[r2SCAN+rVV10] LiHg2In2 (I4/mmm): spectral bandwidth of optical hyperbolicity = 0.00 eV, chroma C* = 1, L* = 93, a* = -1, b* component in CIE L*a*b* color space = -1, lowest principal plasma energy = 5.47 eV
[r²SCAN] CaPt2 (P63/mmc): spectral bandwidth of optical hyperbolicity = 0.00 eV, chroma C* = 5, L* = 78, a* = 3, b* component in CIE L*a*b* color space = 4, lowest principal plasma energy = 2.57 eV